Formula & Space group & System & observed & Theory & Remark & Result \\
\hline
AgRhF$_{6}$ & P$\bar{1}$ & element: Rh & - & PBEsol+U+V (U and V by linear response) & - & largest moment of an atom by PBEsol+U+V 0.58 μB \\
MgB$_{2}$O$_{4}$ & C2 & - & - & DFT (r2SCAN) & - & energy of formation -2.7 eV per atom \\
Pr$_{2}$AuSb$_{4}$ & P$\bar{4}$m2 & - & - & DFT (PBEsol) & 4f levels left out & computed band gap 0.0 eV \\
Y$_{2}$CBr$_{2}$ & R$\bar{3}$m & - & - & r2SCAN+rVV10 & - & volume 24 Å³ per atom \\
VCl3 & R-3 & - & - & r2SCAN+rVV10 & the magnetic order is undecided & net moment 0.5 μB per atom \\
Ti$_{3}$MoAl$_{2}$ & P$\bar{3}$m1 & - & - & DFT (PBE) & - & shear modulus 54 GPa; Young's modulus 142 GPa \\
Ta$_{2}$N & P$\bar{3}$m1 & - & Ta2N (P63/mmc): Young's modulus = 400 GPa (film, vacuum annealed at 600 C, on sapphire, nanoindentation) & DFT (r2SCAN) & - & shear modulus 120 GPa; Young's modulus 316 GPa \\
NiPdF$_{4}$ & P$\bar{4}$2$_{1}$m & - & - & r2SCAN+U & - & energy of formation -1.9 eV per atom \\
Rb2PdI2Br4 & I4/mmm, No. 139 & - & - & r2SCAN+rVV10 & - & density 4.72 g/cm³; energy above competing phases 11 meV/atom; cohesive energy 2.71 eV/atom \\
La$_{2}$TiO$_{5}$ & P2$_{1}$/m & - & - & DFT (r2SCAN) & - & energy of formation -3.6 eV per atom \\
Y$_{5}$Rh$_{4}$C$_{8}$Cl$_{2}$ & Amm2 & - & - & DFT (PBE) & - & volume 17 Å³ per atom \\
GdZnI5 & P-1, No. 2 & - & - & r2SCAN+rVV10 & - & density 5.04 g/cm³; energy above competing phases 40 meV/atom; cohesive energy 3.05 eV/atom \\
BaRhZn$_{2}$ & R$\bar{3}$m & - & - & DFT (r2SCAN) & - & volume 22 Å³ per atom \\
Sr$_{2}$CoSbO$_{6}$ & P$\bar{1}$ & - & - & r2SCAN+U & - & energy of formation -2.3 eV per atom \\
CsAuSc$_{2}$S$_{4}$ & P$\bar{3}$m1 & - & - & DFT (r2SCAN) & - & density 4.66 g/cm³; energy above competing phases 80 meV/atom; cohesive energy 4.67 eV/atom \\
palmierite-type Sr$_{3}$V$_{2}$O$_{8}$ & - & - & - & DFT (PBE) & - & net moment 0.0 μB per atom \\
NaTl$_{2}$BiF$_{6}$ & R$\bar{3}$ & - & - & r2SCAN+rVV10 & - & net moment 0.0 μB per atom \\
RhGeO$_{4}$ & I4$_{1}$md & - & - & DFT (r2SCAN) & - & energy of formation -1.4 eV per atom \\
LaGeO2N & P212121, No. 19 & - & - & DFT (PBE) & - & density 5.63 g/cm³; energy above competing phases 114 meV/atom; cohesive energy 5.80 eV/atom \\
Nb$_{2}$O$_{3}$ & P4/m & - & - & DFT (r2SCAN) & - & computed band gap 0.0 eV \\
NpTi2O6 & C2/m & - & - & DFT (r2SCAN) & - & mean voltage with Li down to 0.05 V 0.45 V; capacity for Li down to 0.05 V 667 mAh/g; change of volume with Li down to 0.05 V 62 % \\
LiN$_{3}$ & C2/m & - & - & hybrid DFT (HSE06) & - & computed least direct gap 5.51 eV \\
Rb$_{2}$TlScI$_{6}$ & Fm$\bar{3}$m & - & - & HSEsol & - & energy of formation -1.3 eV per atom \\
GdPaIr$_{4}$ & F$\bar{4}$3m & - & - & DFT (r2SCAN) & - & density 17.84 g/cm³; energy above competing phases 69 meV/atom; cohesive energy 7.29 eV/atom; states at Fermi level 1.14 per eV per atom \\